Compound	Symmetry	Case	Theory	Remark	Result
gas-phase dissociation dmamp → (CH3)2NCH2C(CH3)2 + O	-	parent molecule: 1-dimethylamino-2-methyl-2-propoxyl radical	CCSD(T)//ωB97X-D3(BJ)	not checked against measurements	bond dissociation energy at 0 K 3.86 eV
LuCuSi	P6_3/mmc	r²SCAN geometry	r2SCAN	-	product ρλ of resistivity and mean free path (constant mean free path, along a) 20.8 ×10⁻¹⁶ Ω m²; product ρλ of resistivity and mean free path (constant mean free path, along c) 32.9 ×10⁻¹⁶ Ω m²; product ρλ of resistivity and mean free path (constant mean free path, from the conductivity's mean over directions) 23.7 ×10⁻¹⁶ Ω m²
monoclinic hafnium oxide	P2_1/c	Re-for-Hf substitution, spin-polarized, total moment 2 μB at charge state +1 and 3 μB at charge state 0	HSE06	a lower electronic state was found; the host also self-traps holes; such values missed their lab check	emission width at 0 K (hole capture at charge 0) 0.47 eV
zinc oxide	-	Sb-for-Zn substitution, charge +2, spin 1/2, about C3v symmetry, nucleus: Zn with 4 O at 1.96 to 2.05 Å, 5.16 Å from the atom with the most spin	DD-PBE0 on HSE06 geometries	this charge is never the stable one; the isotropic part lacks core polarization	isotropic ⁶⁷Zn hyperfine coupling a 2.27 MHz; axial ⁶⁷Zn hyperfine coupling b (A∥ = a + 2b) 0.23 MHz
a-InZnO (In:Zn = 1:3)	-	In atom (bonded to 5 O; to 6 O without the defect; 3.98 Å from the defect) at interstitial H (charge +1; as a hydroxyl; nearest metals Zn at 2.4 Å, Zn at 2.5 Å, Zn at 2.5 Å, Zn at 2.5 Å and In at 2.6 Å)	LAK on r²SCAN geometries	such values missed their lab check, which had only other elements; a learned potential made the glass	quadrupole coupling C_Q of ¹¹⁵In 271 MHz
gas-phase dissociative electron attachment e⁻ + GaBr3(PMe3) → GaBr2(PMe3) + Br⁻	-	-	PBE0-D3(BJ)//ωB97X-D3(BJ)	not checked against measurements	thermochemical threshold energy at 0 K 0.57 eV
the gas-phase reaction AlH2(EtCp) → AlH + cyclo[C(CH2CH3)CHCH2CHCH]	-	-	transition-state theory on CCSD(T)//PBE0-D3(BJ) with Lindemann falloff	the same calculation in ωB97M-V missed its lab check on main-group rates; a bond opens before this saddle, over an unknown barrier	log10 of an upper bound on the rate constant in s⁻¹ (300 °C, in 100 Pa of N2) -5.2
gas-phase reaction InH2(iPr) → InH2 + iPr	-	-	PBE0-D3(BJ)	not checked against measurements	bond dissociation enthalpy at 298 K 213.4 kJ/mol; reaction entropy at 298 K and 1 bar 164 J/(mol K)